Computed values

Compound	System	Method	Remark	Result
bare GaN(10$\bar{1}$0) surface	surface Ga atom (bonded to 3 N, and to C of the adsorbate; 0.1 Å above the adsorbate-free surface's top heavy atom) beside intact adsorbed C2H4, coverage 1.01 per nm²	r2SCAN ΔSCF on r2SCAN+rVV10 geometries	its lab check passed, but had no case like this	Ga 2p3/2 binding energy shift relative to the substrate peak 0.08 eV; Ga 2p3/2 initial-state shift vs. the substrate line -0.05 eV; relaxation contribution to the Ga 2p3/2 chemical shift with respect to the substrate peak 0.13 eV
pristine β-Ga$_2$O$_3$(010)	surface Ga atom (bonded to 5 O; 1.7 Å below the adsorbate-free surface's top heavy atom) beside reacted SiF4 (split into F3Si (on Ga and O) and F (on Ga)), coverage 0.73 per nm²	PBEsol ΔSCF on r2SCAN+rVV10 geometries	its lab check passed, but had no case like this; the surface is metastable, as it has a lower form; other products may be lower	Ga 2p3/2 binding energy shift relative to the substrate peak 0.72 eV